DFT results

We ran r2SCAN molecular dynamics on the recoil ejection of SiHO from the surface of Si0.5Ge0.5(100)-(2×1), with one H on each dimer atom, then modified (added O: 1.6 per nm²) (kick along the outward normal to the group SiHO as a whole with ligands that it shared with its neighbours, which has 2 Si-Ge and 1 O-Si bonds to the surface and whose Si lies 1.36 Å below the highest atom, 1.22 nm² cell at 0 K, one trajectory after a recoil of 10.34 eV) and found that its force pulling the SiHO back (at 93.61 fs) is 0.61 eV/Å and its force pulling the SiHO back (at 115.81 fs) is 0.35 eV/Å.